Sr2ZrPbO6 (Pmma) by TM -> energy of formation -2.64 eV/atom
wurtzite-stannite copper zinc silicon selenide by PET-OMat-S (machine-learned potential) -> energy of formation -0.40 eV/atom
Ta<sub>8</sub>Si (I4/mmm, tetragonal) by PET-OMat-S (machine-learned potential) -> energy of formation -0.09 eV/atom
V<sub>3</sub>Al (P4/mmm, tetragonal) by r2SCAN+rVV10 -> energy of formation -0.17 eV/atom
Ir<sub>6</sub>Pt (C2/m, monoclinic) by MACE-MPA-0 (machine-learned potential) -> energy of formation 0.03 eV/atom
RuNi<sub>3</sub>Rh<sub>3</sub>Al (R3m, rhombohedral) by RPA@r2SCAN -> energy of formation -0.09 eV/atom
AsS<sub>2</sub> (P2<sub>1</sub>, monoclinic) by vdW-DF3-opt2 -> energy of formation -0.21 eV/atom
MgSc<sub>2</sub>SnO (P4/mmm, tetragonal) by MACE-MPA-0 (machine-learned potential) -> energy of formation -1.14 eV/atom
Co<sub>6</sub>HfZrTiSi<sub>6</sub> (Fmm2, orthorhombic) by DFT-PBEsol -> energy of formation -0.80 eV/atom
Hg<sub>3</sub>Cd<sub>3</sub>SSe<sub>5</sub> (P3m1, trigonal) by PET-OMat-S (machine-learned potential) -> energy of formation -0.39 eV/atom
CuGe<sub>2</sub>As<sub>3</sub> (Imm2, orthorhombic) by PET-OMat-S (machine-learned potential) -> energy of formation -0.02 eV/atom
MnPt<sub>7</sub> (I4/mmm, tetragonal) by DFT-r2SCAN -> energy of formation -0.28 eV/atom